compound & case & method & remark & result \\
\hline
reactant complex of the gas-phase ligand exchange Rh(acac)(cod) + BH3 → RhH(cod) + BH2OC(CH3)(CHC(CH3)(O)) & singlet; acac: acetylacetonate, cod: 1,5-cyclooctadiene & ωB97M-V//ωB97X-D3(BJ) & not checked against measurements & enthalpy change from the free reactants at 298 K -76.6 kJ/mol \\
dissociation of gaseous GaCl$_{2}$(NH$_{3}$) into GaCl$_{2}$ and NH$_{3}$ & - & B2GP-PLYP-D3(BJ)//ωB97X-D3(BJ) & not checked against measurements & ΔE$_{diss}$(0 K) 0.93 eV \\
Si(OEt)4 adsorbed on a free sheet of graphene & coverage 0.77 × 10¹⁴ cm⁻², molecular state & RPBE-D3//r²SCAN+rVV10 & not checked against measurements & adsorption energy (negative if bound) -0.72 eV \\
O vacancy with added 2 H near the interface of amorphous Al2O3 on β-Ga2O3(-201) & 1.1 Å deep in a-Al$_{2}$O$_{3}$, measured from interface 1 & TASK & one site in one model; the passivant doesn't stay bonded at the defect; a nearby site is lower; a lower state of another sort isn't counted; includes a wider rearrangement of the stack; its depth differs with its charge; the same calculation in HSE06 missed its lab check & Fermi-level position of the +4/+2 charge-state crossover above the β-Ga$_{2}$O$_{3}$ VBM 1.00 eV \\
(010)-oriented β-Ga$_{2}$O$_{3}$ with a hydroxylated surface (terminal OH: 5.8 × 10¹⁴ cm⁻², bridging OH: 5.8 × 10¹⁴ cm⁻²) & C atom (in C9H24HfN3; bonded to 3 H and C; one of 3 alike) of the adsorbed product of the step O-H* + Hf(NEtMe)4 → O-Hf(NEtMe)3* + HNEtMe, θ = 0.73 nm⁻² & r²SCAN ΔSCF on r²SCAN+rVV10 geometries & not checked against measurements; the product may have lower forms & C 1s BE shift referenced to C attached to 3 H and one C in TEMAHf vapor -0.80 eV; initial-state part of the C 1s shift (relative to C bonded to 3 H and C in gaseous Hf(NEtMe)4) -0.01 eV; final-state (screening) part of the C 1s shift (relative to C bonded to 3 H and C in gaseous Hf(NEtMe)4) -0.79 eV \\
4H-SiC (P63mc) with Al on 0.781% of the Si sites (3.8×10²⁰ cm⁻³) & periodic array of neutral dopants, site beside 4 C (hexagonal), at the undoped r2SCAN lattice, a competing form, moved to the site beside 4 C (quasi-cubic), site symmetry 3m & r2SCAN & not checked against measurements & energy above the most stable configuration (3m site symmetry) 0.00 eV; average distance from Al to its nearest neighbors 1.976 Å; minimum nearest-neighbour distance of Al 1.974 Å; longest first-neighbour distance around the aluminum atom 1.976 Å; off-site displacement of the aluminum atom 0.00 Å \\
Cp adsorbed on Ir(211) & - & RPBE//rev-vdW-DF2 & the same calculation in rev-vdW-DF2 missed its lab check & formation energy with CH$_{4}$(g) and H$_{2}$(g) as reference states 4.92 eV \\
β-Si$_{3}$N$_{4}$(0001) (6.0 NH$_{2}$/nm², 6.0 NH/nm²) & F atom (bonded to Si of the surface; accepting an H bond from N) of reacted XeF2 (split into Xe (with no bond to the surface), F (with no bond to the surface) and F (on Si)), θ = 0.67 nm⁻² & r²SCAN+rVV10 & other products may be lower & d(F–Si_surf) 1.64 Å; H···A distance as acceptor A in N–H···A 2.00 Å; height above the topmost non-hydrogen atom of the adsorbate-free surface 0.0 Å \\